Simulation summary

1. AgRhS2 (P3m1): G0W0 from r2SCAN (with r2SCAN's spin-orbit coupling added) computed G₀W₀+SOC gap difference Eg(direct) − Eg(fundamental) 0.23 eV
2. CuGaGeTe4 (I-4): HSE06 hybrid DFT computed smallest direct gap 1.46 eV, crystallographic density Dx 5.63 g/cm^3, formation energy ΔEcp relative to the most competing phases 7 meV per atom
3. WSiP3 (R3m): rev-vdW-DF2 crystallographic density Dx 6.19 g/cm^3, formation energy ΔEcp relative to the most competing phases 185 meV per atom, electronic DOS g(EF) 0.48 per eV per atom
4. PdRe2O8 (Aea2): vdW-DF3-opt2 computed smallest direct gap 1.38 eV
5. NiBi2 (Fm-3m): optB88-vdW crystallographic density Dx 10.65 g/cm^3, formation energy ΔEcp relative to the most competing phases 69 meV per atom, electronic DOS g(EF) 0.44 per eV per atom
6. MnCu7 (I4/mmm): r2SCAN+DMFT at 600 K with a fixed double counting sensitivity of the electrical resistivity to a factor-of-ten decrease in the assumed scattering rate 36 %, paramagnetic-state power factor at 600 K from dynamical mean-field theory 13.1 μW/(cm K²), electronic contribution to the thermal conductivity of the paramagnetic phase at 600 K (DMFT) 25.1 W/mK
7. CoIr2S4 (Fd-3m): r2SCAN+rVV10 compression modulus 115 GPa
8. HgZnGeTe4 (Pc), temperature: 300: Boltzmann equation in PET-MAD, on a structure that the potential relaxed and DFT didn't relative weight of the Wigner coherence term in κ_lat at 300 K (BTE with an ML interatomic potential) 3.81 %, relative weight of the four-phonon channel in the scattering of phonons that carry heat, from MLIP-based Boltzmann transport at 300 K 13.3 %, mean free path above which phonons carry half of the heat at 300 K (Boltzmann transport, machine-learned potential) 96.6 nm, BTE-calculated a-axis lattice thermal conductivity κL at T = 300 K using a machine learning potential (MLP) 1.35 W/mK, lattice thermal conductivity along the b axis at 300 K from the Boltzmann transport equation with a machine-learning potential 1.27 W/mK, c-axis lattice thermal conductivity at 300 K from the Boltzmann transport equation with a machine-learned potential 1.47 W/mK
9. spinel MgRh2O4, temperature: 300, mass of: Rh, mass: 58.9: Boltzmann equation in r2SCAN, with Rh's mass set to 58.9 orientation-averaged phonon thermal conductivity at 300 K from the Boltzmann transport equation using r²SCAN and a modified mass for one element 59.43 W/mK, lattice thermal conductivity along the most conductive direction at 300 K (BTE, r2SCAN, atomic mass of one element changed) 59.43 W/mK, minimum over directions of the lattice thermal conductivity κl at 300 K from r2SCAN Boltzmann transport with mass substitution on one element 59.43 W/mK, ratio of κph along the most conductive direction to that along the least conductive at 300 K with one element assigned a different mass (Boltzmann transport, r²SCAN meta-GGA) 1.00, κ_lat (avg., isotopically pure, 300 K, r2SCAN-BTE, mass of one element modified) 60.19 W/mK, r²SCAN BTE mode-averaged phonon linewidth normalized by frequency at 300 K with mass substitution on one element 0.42 %
10. Ca2FePdH6 (P-3m1): HSE06 hybrid DFT computed electronic band gap 1.86 eV
11. Co3B4 (P-4m2): r2SCAN meta-GGA magnetic moment per atom 0.00 Bohr magnetons per atom
12. (110)-oriented Rb2CuVO4 surface (Pmn2_1): r2SCAN meta-GGA surface energy σ 0.14 J/m^2
13. SrLaC4 (C2/m): r2SCAN meta-GGA variation of reflectance R with polarisation at 555 nm 9 points
14. Rb3Au3Zn4 (P-3m1), spin-orbit: if heavy: the bands' velocities (r2SCAN, with PBEsol's spin-orbit correction) plasma frequency ωp (r²SCAN, with any spin-orbit correction) 4.38 eV
15. VW3Se5S3 (R3m): r2SCAN+rVV10 V/N 19.4 Å^3/atom
16. Zn(NO3)2 (R-3): HSE06 hybrid DFT computed electronic band gap 4.34 eV
17. TaFeRuIn (F-43m): r2SCAN+rVV10 magnetic moment per atom 0.00 Bohr magnetons per atom
18. GaGe2SbTe6 (P312): HSE06 hybrid DFT computed electronic band gap 0.36 eV
19. TaAsO5 (P-1), temperature: 300: HSE06 hybrid DFT HSE06 lattice thermal conductivity κ_lat in the c direction at 300 K from the phonon Boltzmann equation 16.48 W/mK
20. KAu5Ga8 (P-3m1): r2SCAN, from the Fermi surface average plasma frequency ωp 4.87 eV
21. Ag2HgTiS4 (Pmn21), (230) surface: r2SCAN+rVV10 surface energy σ 0.40 J/m^2
22. Ca3LaY2Se2S3I2 (R3m): r2SCAN+rVV10 formation energy -2.18 eV atom⁻¹
23. Hf8C5 (R-3m): r2SCAN meta-GGA magnetic moment per atom 0.00 Bohr magnetons per atom
24. Mo10Re3Al (P4/mmm): r2SCAN, from the Fermi surface average plasma frequency ωp 4.22 eV
25. Ce2Ta3Nb3Se6S6 (P-62m): r2SCAN meta-GGA crystallographic density Dx 6.59 g/cm^3, formation energy ΔEcp relative to the most competing phases 28 meV per atom, cohesion energy 5.62 eV atom⁻¹
26. La3SiN4F (Pnma): r2SCANh computed electronic band gap 3.03 eV
27. NiVOSeBr (Pmmn): r2SCAN meta-GGA (remark: the magnetic order is undecided) largest local moment 1.55 Bohr magnetons, μ_0M_s 0.39 T, Fermi-level spin polarization magnitude 10 %, FM stabilisation energy against the most favourable competing order 0.0 meV per magnetic atom
28. Cs3Bi2V3O12 (Cc): r2SCAN meta-GGA magnetic moment per atom 0.00 Bohr magnetons per atom
29. ScAlCO (P6_3mc): HSE06 with spin-orbit coupling where it matters, at 300 K HSE06 electron DOS mass 1.85 m0
30. (001)-oriented TiTa5W5B2 surface (Amm2): r2SCAN meta-GGA surface energy σ 3.52 J/m^2
31. Nb3Ag (Cmmm): r2SCAN meta-GGA V/N 17.8 Å^3/atom
32. HgGaAlSiAs4 (I-4): r2SCAN+rVV10 crystallographic density Dx 5.61 g/cm^3, formation energy ΔEcp relative to the most competing phases 26 meV per atom, cohesion energy 3.35 eV atom⁻¹